According to r²SCAN, Rb2Os3TaO12 [R-3m] (remark: With all its spins parallel, the crystal lies 36 meV per spin above this order in r2SCAN, which is far more than in the model. So its spins don't follow the model, and none of these values can be relied on) has a mean atomic spin moment of osmium including its induced spin density of 1.84 μB. According to r2SCAN+U+rVV10, CsMn2InBr6 [C2/c] has a mean atomic spin moment of manganese including its induced spin density of 5 μB. According to r²SCAN, Ba2Fe2As2N [C2/m] has a mean atomic spin moment of iron including its induced spin density of 3.48 μB. At the r²SCAN level, Ni3Ir [Pm-3m] shows a mean atomic spin moment of nickel including its induced spin density of 0.88 μB and a mean atomic spin moment of iridium including its induced spin density of 0.70 μB. At the r²SCAN level, W2FeB2 [Immm] shows a mean atomic spin moment of iron including its induced spin density of 1.57 μB. At the r2SCAN+U level, CaMgCrO4F [C2/c] shows a mean atomic spin moment of chromium including its induced spin density of 1 μB. According to r2SCAN+rVV10, ZnMnGa4Se8 [P-4] has a mean atomic spin moment of manganese including its induced spin density of 5 μB. At the r²SCAN level, orthorhombic perovskite terbium orthoferrite shows a mean atomic spin moment of iron including its induced spin density of 4.73 μB. At the r²SCAN level, AgCrZrS4 [Imma] shows a mean atomic spin moment of chromium including its induced spin density of 3 μB. According to r2SCAN+U, CsMnMo2O8 [C2/m] has a mean atomic spin moment of manganese including its induced spin density of 4 μB. According to r2SCAN+rVV10, KBeVTe3 [P2_1/m] has a mean atomic spin moment of vanadium including its induced spin density of 2 μB. At the r2SCAN+U+rVV10 level, potassium nonachlorodimolybdate(III) (K3Mo2Cl9) [P6_3/m] shows a mean atomic spin moment of molybdenum including its induced spin density of 3 μB. According to r²SCAN, VNi3Al2 [P4/mmm] has a mean atomic spin moment of vanadium including its induced spin density of 2.3 μB. At the r2SCAN+U level, VSb(PO4)2 [P2_1/m] shows a mean atomic spin moment of vanadium including its induced spin density of 2 μB. According to r2SCAN+U, Na4NiPoO6 [P-1] has a mean atomic spin moment of nickel including its induced spin density of 2 μB. At the r²SCAN level, Li4RhGeO6 [C2] shows a mean atomic spin moment of rhodium including its induced spin density of 1 μB. According to r²SCAN, Na2Gd2MgSi4O12F2 [P21/c] has a mean atomic spin moment of gadolinium including its induced spin density of 7 μB. According to r2SCAN+U+rVV10, ZnMnCl4 [P2/m] has a mean atomic spin moment of manganese including its induced spin density of 5 μB. According to r²SCAN, Na2CoSe2 [Ibam] has a mean atomic spin moment of cobalt including its induced spin density of 2.73 μB. According to r2SCAN+U, CoReO4 [Cmmm] has a mean atomic spin moment of cobalt including its induced spin density of 3 μB and a mean atomic spin moment of rhenium including its induced spin density of 1 μB. According to r2SCAN+U, LaZnFeTiO6 [Pc] has a mean atomic spin moment of iron including its induced spin density of 5 μB. According to r²SCAN, VO2Te [C2/m] has a mean atomic spin moment of vanadium including its induced spin density of 2.32 μB. According to r2SCAN+U+rVV10, TlFe2Br6Cl2 [P-3] has a mean atomic spin moment of iron including its induced spin density of 4.5 μB. According to r2SCAN+U+rVV10, Rb2CrBr2Cl2 [Cmce] has a mean atomic spin moment of chromium including its induced spin density of 4 μB. At the r²SCAN level, GdCuO3 [R-3c] shows a mean atomic spin moment of gadolinium including its induced spin density of 6.99 μB and a mean atomic spin moment of copper including its induced spin density of 1.07 μB. According to r²SCAN, rhombohedral BiFeO3 [R3c] has a mean atomic spin moment of iron including its induced spin density of 4.7 μB. According to r2SCAN+U, NiSb2O6 [P42/mnm] has a mean atomic spin moment of nickel including its induced spin density of 2 μB. According to r2SCAN+U, Mg10FeO11 [P-1] has a mean atomic spin moment of iron including its induced spin density of 4 μB. According to r²SCAN, Ca2InRuO6 [P2_1/c] has a mean atomic spin moment of ruthenium including its induced spin density of 3 μB. At the r²SCAN level, YCrGeO5 [Pbam] shows a mean atomic spin moment of chromium including its induced spin density of 2.93 μB. According to r²SCAN, La4FeSb2S10 [Pbcm] has a mean atomic spin moment of iron including its induced spin density of 4 μB. According to r²SCAN, YIn [Cmcm] has a mean atomic spin moment of yttrium including its induced spin density of 0.20 μB.